DFT results

Crystal  Case  Functional  Remark  Result
amorphous In-Ga oxide (In:Ga = 1:5)  Ga atom (neighbours O at 1.84, 1.87 and 1.87 Å; H at 1.62 Å; nearest metal Ga at 2.78 Å; 1.62 Å from the defect) at an O vacancy holding one H (charge +1; as H on metal; the missing O was bonded to 1 In and 2 Ga; nearest metals Ga at 1.9 Å, Ga at 2.1 Å, In at 2.2 Å, Ga at 3.6 Å and Ga at 3.6 Å)  LAK ΔSCF on r2SCAN geometries  not checked against measurements; a learned potential made the glass; without the cell's charged background, about 0.2 eV higher per unit of positive charge  core-electron binding energy shift ΔCEBE of Ga 2p from the Ga mean in the defect-free film 0.06 eV
amorphous indium gallium zinc oxide with an atomic ratio of In:Ga:Zn = 3:2:1  Ga atom (with a share of the trapped electrons; neighbours O at 1.94, 2.00, 2.05 and 2.10 Å; nearest metal In at 2.64 Å; 1.66 Å from the defect) at an O vacancy with one H 2.9 Å away (charge -1; as H on metal; the missing O was bonded to 1 In, 1 Ga and 2 Zn; the metals nearest to the vacant site are Ga at 1.7 Å, In at 1.9 Å, Zn at 2.2 Å, Zn at 2.3 Å and In at 3.6 Å)  r2SCAN ΔSCF  not checked against measurements; a learned potential made the glass; it may ionize in a larger cell; metals trap two of the electrons, and in HSE06 such forms are almost never as stable as charge +1; without the cell's charged background, about 0.2 eV higher per unit of positive charge  core-electron binding energy shift ΔCEBE of Ga 2p from the Ga mean in the defect-free film 0.07 eV
amorphous indium gallium zinc oxide with an atomic ratio of In:Ga:Zn = 1:3:6  Ga atom (neighbours O at 1.82, 1.85 and 1.90 Å; H at 1.64 Å; nearest metal Ga at 3.03 Å; 1.64 Å from the defect) at an O vacancy holding one H (charge -1; as H on metal; the missing O was bonded to 1 Ga and 2 Zn; nearest metals Ga at 1.8 Å, Zn at 1.9 Å, Zn at 2.5 Å, Ga at 2.9 Å and Zn at 3.4 Å)  LAK ΔSCF on r2SCAN geometries  not checked against measurements; a learned potential made the glass; it may ionize in a larger cell; metals trap two of the electrons, and in HSE06 such forms are almost never as stable as charge +1; without the cell's charged background, about 0.2 eV higher per unit of positive charge  core-electron binding energy shift ΔCEBE of Ga 2p from the Ga mean in the defect-free film -0.21 eV
amorphous indium gallium zinc oxide with an atomic ratio of In:Ga:Zn = 5:1:3  random atom, in the absence of defects  r2SCAN ΔSCF  not checked against measurements; a learned potential made the glass  Ga 2p core-level shift (CLS) averaged over 12 sites and referenced to the mean Ga binding energy in the defect-free film -0.08 eV; Ga 2p binding energy minus its mean over Ga atoms in the defect-free film, lowest of 12 sites -0.52 eV; highest Ga 2p core-level shift among 12 sites, relative to the mean Ga 2p binding energy of the defect-free film 0.34 eV; Ga 2p binding energy shift scatter (1σ, 12 sites) 0.25 eV; In 3d core-level shift (CLS) averaged over 12 sites and referenced to the mean In binding energy in the defect-free film -0.05 eV; In 3d binding energy minus its mean over In atoms in the defect-free film, lowest of 12 sites -0.39 eV